Computed values

gas-phase dissociative ionization e⁻ + Mo(MeCp) → Mo + MeCp⁺ + 2 e⁻; PBE0-D3(BJ)//ωB97X-D3(BJ) (remark: not checked against measurements; a ground state's spin is unsure); thermochemical onset at 0 K: 9.98 eV